Calculations on the gas-phase DEA reaction SeO2Cl + e⁻ → SeOCl⁻ + O with CCSD(T)//ωB97X-D3(BJ) (remark: not checked against measurements; a ground state's spin is unsure) yield a thermochemical threshold Eth(0 K) of 0.34 eV.
With HSE06 hybrid DFT, we obtain for Cu on Sn's site in rutile SnO2 (P42/mnm) (with the pure elements as reservoirs) (remark: not checked against measurements) a formation energy (EF = Eg/2) of 6.00 eV, a defect charge state q (EF at midgap) of -1 e, a formation energy at the VBM for charge state +1 of 6.45 eV, a formation energy at the VBM for charge state 0 of 6.68 eV, a formation energy at the VBM for charge state -1 of 7.43 eV and a formation energy at the VBM for charge state -2 of 9.82 eV.